Computed values

HfO2 in the polar orthorhombic Pca2_1 structure with S substituted on 3.12% of the anion sites, σ = 0, Hf32O62S2 cell, lowest unconstrained +P → −P path found for 32 f.u. | DFT-LDA (remark: not checked against measurements; the saddle is unconfirmed) | switching barrier: 39.0 meV per formula unit
Ca-Ti co-doped wurtzite Al0.75Sc0.25N with 8.33% Ca and 8.33% Ti on the cation sites, zero stress, single Al28Sc12Ti4Ca4N48 SQS, homogeneous polarization switching via the nonpolar h-BN-like phase | HSE06 on r2SCAN+rVV10 geometries (remark: not checked against measurements) | switching barrier: 87.3 meV per formula unit